Computed values

| crystal | system | method | d(Sc–N) for the bond to the leaving group [Å] | unsigned wavenumber of the imaginary mode [cm⁻¹] |
|---|---|---|---|---|
| third activated complex of the reaction in which an aqueous HF2⁻ ion breaks the scandium–nitrogen bond of the ScN model compound Sc(OH)F(H2O)-NHSc(OH)2(H2O) | 3 further explicit waters, etchant at 1 mol/L, a path on which the metal first binds the new group; at this point: Sc-N breaks and H transfer | B3LYP-D4/C-PCM | 2.538 | 1060 |
| first-order saddle point for OH⁻-induced cleavage of the Sc-N bond of Sc(OH)F(H2O)-NHSc(OH)2(H2O) (ScN cluster), in water | 3 further explicit waters, etchant at 1 mol/L, hydrolysis; at this point: Sc-N breaks and H transfer | B3LYP-D4/C-PCM | 2.759 | 132 |